DFT results

Ga3MnTi4 [I4/mcm, tetragonal] by r2SCAN meta-GGA → formation enthalpy -0.48 eV per atom